Compound, System, Theory, Remark, "log₁₀ of the net reaction rate per surface site (s⁻¹) at 150 °C, side reactions ignored", "log₁₀ of the net reaction rate per surface site (s⁻¹) at 250 °C, side reactions ignored", "log₁₀ of the net reaction rate per surface site (s⁻¹) at 350 °C, side reactions ignored", "log₁₀ of the net reaction rate per surface site (s⁻¹) at 450 °C, side reactions ignored"
"TiN (100), bare", "reaction HfCpCl3 → Hf(C5H5)Cl2* + Cl* (HfCpCl3 = trichloro(cyclopentadienyl)hafnium), 1.16 nm² cell, gas at 10 Pa", transition-state theory on r2SCAN+rVV10, "this method missed its lab check on sticking probabilities; the product can fall back, so it assumes a further step that takes 1 s", -0.9, -0.5, -0.3, -0.1